formula & symmetry & case & experimental value & functional & remark & result \\
\hline
Cu3Au-type Au₃Pd & - & +3% uniaxial strain along [001], other dimensions held & - & TPSS & doubtful & density of states within about 0.2 eV of the Fermi level 0.318 states/eV per atom \\
β-AlLi & - & -1.5% biaxial strain in the (001) plane & - & revPBE & - & density of states within about 0.2 eV of the Fermi level 0.180 states/eV per atom; mean Fermi velocity 5.615 10⁵ m/s; energy relative to the unstrained cell 1.651 meV/atom; mean in-plane stress, positive in tension -1.210 GPa \\
MnP-type NiSi & Pnma & - & - & AM05 & - & density of states within about 0.2 eV of the Fermi level 0.258 states/eV per atom \\
TiWSi4 & Amm2 & - & - & GGA-PBEsol & - & density of states within about 0.2 eV of the Fermi level 0.540 states/eV per atom \\
NdSmMg₂ & Fm3̄m & - & - & r²SCAN & - & density of states within about 0.2 eV of the Fermi level 3.659 states/eV per atom; mean Fermi velocity 0.890 10⁵ m/s; spin polarisation near the Fermi level 77.89 %; largest spin moment on one atom 5.849 μB \\
bcc Fe & Im-3m & - & shear modulus 80.26 GPa (298 K), Young's modulus 211 GPa (ferrite (bcc), 293 K, dynamic technique), C11 237 GPa (α, bcc, single crystal, 298 K) & r²SCAN & - & density of states within about 0.2 eV of the Fermi level 0.750 states/eV per atom; mean Fermi velocity 4.448 10⁵ m/s; spin polarisation near the Fermi level -67.71 %; shear modulus (Hill average) 66.98 GPa; Young's modulus (Hill average) 178.3 GPa; elastic constant C11 226.2 GPa \\
NbSiC₂ & P6₃mc & -0.8% uniaxial strain along [11-20] & - & GGA-PBE & - & density of states within about 0.2 eV of the Fermi level 0.432 states/eV per atom; energy relative to the unstrained cell 0.792 meV/atom; uniaxial stress, positive in tension -2.451 GPa \\
Pd₄Fe₃Mn & I4/mmm & - & - & GGA-PBE & - & density of states within about 0.2 eV of the Fermi level 0.888 states/eV per atom; spin polarisation near the Fermi level -67.69 %; largest spin moment on one atom 3.629 μB \\
Ge2C3 & R3m & -2% biaxial strain in the (0001) plane & - & optB88-vdW & - & density of states within about 0.2 eV of the Fermi level 0.148 states/eV per atom \\
AuNbZrLi & Pmm2 & - & - & GGA-PBE & - & density of states within about 0.2 eV of the Fermi level 0.861 states/eV per atom \\
TiSi₂TaC₄ & P3m1 & +1.6% biaxial strain in the (11-20) plane & - & GGA-PBE & - & density of states within about 0.2 eV of the Fermi level 0.294 states/eV per atom; energy relative to the unstrained cell 7.257 meV/atom; mean in-plane stress, positive in tension 6.142 GPa \\
FeCuCa₂O₄ & P4/mmm & - & - & PBE+rVV10L & - & density of states within about 0.2 eV of the Fermi level 0.358 states/eV per atom; spin polarisation near the Fermi level -55.62 %; largest spin moment on one atom 2.971 μB \\